Formula  Case  Functional  Remark  Result
reaction Ru(tmm)* → Ru(CH2C(CH)CH2)* + H* on Al/Ru-terminated RuAl(110)  tmm: trimethylenemethane  harmonic transition-state theory on r2SCAN+rVV10//rev-vdW-DF2  the same calculation in rev-vdW-DF2 missed its lab check on barriers; the slab's lower magnetic state isn't used  log10(k1/s⁻¹), forward step, T = 200 °C 11.1; log10(k1/s⁻¹), forward step, T = 300 °C 11.5; log10(k1/s⁻¹), forward step, T = 400 °C 11.7; log10 of the reverse rate constant in s⁻¹ at 300 °C, per site at unit coverages 8.2
elementary step CH3N(C)CH(O)CHN(C)CH3* + * → CH3N(C)CHCHO* + CH3NC* on Co(0001)  -  harmonic transition-state theory on rev-vdW-DF2  this method missed its lab check on barriers  log10(k1/s⁻¹), forward step, T = 200 °C 10.2; log10(k1/s⁻¹), forward step, T = 300 °C 11.0; log10(k1/s⁻¹), forward step, T = 400 °C 11.6; log10 of the reverse rate constant in s⁻¹ at 300 °C, per site at unit coverages 4.9
reaction Rh(CH2CHCHCH2)(Cp)* → Rh(CH2CHCHCH)(Cp)* + H* on Rh(111) precovered with 7.6 CO per nm²  periodic surface cell of 1.57 square nanometres  harmonic transition-state theory on rev-vdW-DF2  this method missed its lab check on clean surfaces' barriers; an adsorbate's ring lies on the surface, and has nearly left its metal; only an estimate, as no saddle converged; may be too fast, as any rise to the separated fragments isn't counted  log10(k1/s⁻¹), forward step, T = 200 °C 4.7; log10(k1/s⁻¹), forward step, T = 300 °C 6.2; log10(k1/s⁻¹), forward step, T = 400 °C 7.3
the reaction Si2Cl6* → SiCl2SiCl3* + Cl* on Co/Si-terminated CoSi(100) precovered with 3.4 PF3 per nm²  1.17 nm² cell  harmonic transition-state theory on optB88-vdW//rev-vdW-DF2  the same calculation in rev-vdW-DF2 missed its lab check on clean surfaces' barriers; may be too fast, as any rise to the separated fragments isn't counted  log10(k1/s⁻¹), forward step, T = 200 °C 11.2; log10(k1/s⁻¹), forward step, T = 300 °C 11.4; log10(k1/s⁻¹), forward step, T = 400 °C 11.6; log10 of the reactive sticking coefficient at 300 °C, neglecting site blocking by the layer 0.0
the reaction Al(CH3CH(CH2)CH3)(Cp)* → Al(Cp)* + CH3CH(CH2)CH3* on Al-terminated D023-ZrAl3(110)  -  harmonic transition-state theory on r2SCAN+rVV10//rev-vdW-DF2  the same calculation in rev-vdW-DF2 missed its lab check on barriers; no saddle, as the path falls straight to the products  log10(k1/s⁻¹), forward step, T = 200 °C 12.0; log10(k1/s⁻¹), forward step, T = 300 °C 12.1; log10(k1/s⁻¹), forward step, T = 400 °C 12.2; log10 of the reverse rate constant in s⁻¹ at 300 °C, per site at unit coverages 10.2
the reaction NHN* → N2* + H* on Ir(100)  -  harmonic transition-state theory on r2SCAN+rVV10//rev-vdW-DF2  the same calculation in rev-vdW-DF2 missed its lab check on barriers  log10(k1/s⁻¹), forward step, T = 200 °C 4.5; log10(k1/s⁻¹), forward step, T = 300 °C 6.0; log10(k1/s⁻¹), forward step, T = 400 °C 7.2; log10 of the reverse rate constant in s⁻¹ at 300 °C, per site at unit coverages -0.9
elementary step SiH2I2* → SiHI2* + H* on Mo3Si(110) (Si termination) with N(CH3)2 pre-adsorbed at 3.7 per nm²  periodic surface cell of 1.35 square nanometres  harmonic transition-state theory on optB88-vdW//rev-vdW-DF2  the same calculation in rev-vdW-DF2 missed its lab check on clean surfaces' barriers; the layer rearranges into a higher form than its reference, and a lower one may exist; the search may have missed a lower arrangement of the layer  log10(k1/s⁻¹), forward step, T = 200 °C 10.1; log10(k1/s⁻¹), forward step, T = 300 °C 10.7; log10(k1/s⁻¹), forward step, T = 400 °C 11.0; log10 of the reverse rate constant in s⁻¹ at 300 °C, per site at unit coverages 10.2
decomposition of Si3H8* to SiH3SiH2* + SiH3* on t-MoSi2(112) with Si termination and a precoverage of 1.8 C6H6/nm²  periodic surface cell of 1.65 square nanometres  harmonic transition-state theory on rev-vdW-DF2  this method missed its lab check on clean surfaces' barriers; only an estimate, as no saddle converged  log10(k1/s⁻¹), forward step, T = 200 °C 2.8; log10(k1/s⁻¹), forward step, T = 300 °C 4.3; log10(k1/s⁻¹), forward step, T = 400 °C 5.3; log10 of the reactive sticking coefficient at 300 °C, neglecting site blocking by the layer -6.3